BaPtBi$_{3}$ (P1), point defect Cs$_\text{Ba}$, on 1 of 6 sublattice sites; DFT (PBEsol); substitution energy E$_{sub}$: 1.58 eV
CaRuCoSi$_{2}$ (I$\bar{4}$m2), point defect Ni$_\text{Co}$, on 1 of 5 sublattice sites; HSE06 hybrid DFT (remark: doubtful: it includes the strain energy of another functional's geometry); substitution energy E$_{sub}$: -0.83 eV
Zr$_{5}$Te$_{4}$ (I4/m), point defect Lu$_\text{Zr}$ (7-fold site), on 1 of 15 sublattice sites; MS1 (remark: doubtful: it includes the strain energy of another functional's geometry); substitution energy E$_{sub}$: 0.07 eV
UCoAs$_{2}$ (P4/nmm), point defect La$_\text{U}$, on 1 of 8 sublattice sites; SevenNet-l3i5 (machine-learned potential); substitution energy E$_{sub}$: -0.95 eV
Pt$_{2}$Si$_{3}$ (P6$_{3}$/mmc), point defect Ni$_\text{Pt}$, on 1 of 16 sublattice sites; r2SCAN+rVV10; substitution energy E$_{sub}$: 0.41 eV
Sc$_{5}$C (R$\bar{3}$m), point defect B$_\text{C}$, on 1 of 4 sublattice sites; HSE06 hybrid DFT; substitution energy E$_{sub}$: 1.55 eV
Mg$_{3}$Y$_{3}$CuSi$_{2}$ (P$\bar{6}$2m), point defect La$_\text{Y}$, on 1 of 9 sublattice sites; HSE06 hybrid DFT; substitution energy E$_{sub}$: 0.25 eV
Mn$_{2}$Ni$_{9}$Sb (P4/mmm), point defect Pb$_\text{Sb}$, on 1 of 4 sublattice sites; DFT (PBEsol); substitution energy E$_{sub}$: 1.33 eV
HfGe$_{3}$O$_{8}$ (C2/m), point defect Ga$_\text{Ge}$ (site 2 of 2), on 1 of 9 sublattice sites; r2SCAN+D3(BJ); substitution energy E$_{sub}$: 1.19 eV
Fr2LiYAt6 (I4/mmm, #139), At-site Br (Br_At), 1 out of 18; BEEF-vdW (remark: doubtful: it includes the strain energy of another functional's geometry); substitution energy E$_{sub}$: -0.87 eV
2H-NbSe$_{2}$, point defect Al$_\text{Nb}$, on 1 of 8 sublattice sites; MACE-MPA-0 (machine-learned potential) (remark: doubtful: it includes the strain energy of another functional's geometry); substitution energy E$_{sub}$: 1.92 eV
Hf3Ir2Au3 (P-62m), Li substituting for Au, 1 in 9; DFT (PBEsol); substitution energy E$_{sub}$: 0.50 eV
Nb$_{3}$S$_{4}$ (P6$_{3}$/m), point defect Zr$_\text{Nb}$, on 1 of 12 sublattice sites; PET-OMat-S (machine-learned potential); substitution energy E$_{sub}$: -0.98 eV
ZrSnS2Te2 (P3m1), Ga substituting for Sn (next to 6 S), 1 in 8; rVV10; substitution energy E$_{sub}$: 0.04 eV
AgAs$_{2}$ (P2$_{1}$/c), point defect Cu$_\text{Ag}$, on 1 of 8 sublattice sites; r2SCAN+SOC; substitution energy E$_{sub}$: 0.04 eV
ordered NbAs$_{0.375}$P$_{0.625}$ (Amm2), point defect Si$_\text{P}$ (site 4 of 4), on 1 of 10 sublattice sites; r2SCAN meta-GGA; substitution energy E$_{sub}$: 1.70 eV